hydrolysis of Si(OSiH3)2(NH2)-NHSiH3 (a SiON cluster model) at the Si-N bond by liquid water, extra explicit H2O: 3, medium: pure water, mechanism: associative | r2SCAN-D4/SMD//B3LYP-D4 (remark: this method missed its lab check; the change with temperature is unreliable; ωB97M-V's Si-N barriers are far below those from measured etch rates) | log10 of the Eyring rate per bond in s⁻¹ (80 °C, in pure water): 1.2 | log10 of the Eyring rate per bond in s⁻¹ (160 °C, in pure water): 1.3
breaking of the silicon–oxygen bond of Si(OH)3-OSiH3, a cluster mimicking SiO2, by the F⁻ anion with the NH4⁺ cation in water, 3 extra explicit H2O, [preassociated etchant] = 1 M, associative mechanism | ωB97M-V/C-PCM//B3LYP-D4 (remark: this method missed its lab check; the change with temperature is unreliable) | log10 of the Eyring rate per bond in s⁻¹ (80 °C, 1 mol/L of preassociated etchant): 2.4
the aqueous cleavage of the Si-Ge bond of Si(OSiH3)2(GeH3)-GeH3 (a cluster model of SiGe under its native oxide) by HF2⁻, 3 further explicit waters, etchant at 1 mol/L, associative path | PBE0-D3(BJ)/SMD//B3LYP-D4 (remark: this method missed its lab check; the change with temperature is unreliable; ωB97M-V's barriers for Ge and SiGe are far above those from measured etch rates) | log10 of the Eyring rate per bond in s⁻¹ (80 °C, 1 mol/L of etchant): 3.0
H3PO4-induced splitting of Si(GeH3)(OH)2-GeH3 (SiGe model cluster) at its Si–Ge bond under aqueous conditions, 1 M etchant, 3 more waters treated explicitly, associative channel | PBE0-D3(BJ)/SMD//B3LYP-D4 (remark: this method missed its lab check; the change with temperature is unreliable; ωB97M-V's barriers for Ge and SiGe are far above those from measured etch rates) | log10 of the Eyring rate per bond in s⁻¹ (80 °C, 1 mol/L of etchant): 0.0 | log10 of the Eyring rate per bond in s⁻¹ (160 °C, 1 mol/L of etchant): 0.2